B2O5W (P21/c, #14); r2SCAN+U; theoretical minimum vertical gap between the valence and conduction bands: 3.14 eV